AgTlSnF<sub>6</sub> [No. 149], neutral Ar interstitial defect, 27 atoms per supercell by HSE06 => computed maximum gap around the Fermi energy 4.676 eV, computed energy separation between the highest filled and lowest empty states 4.676 eV